First-principles data

Crystal	Symmetry	Theory	Theoretical band gap [eV]
monoclinic Ag2TiS3	#9	hybrid DFT (HSE06)	1.96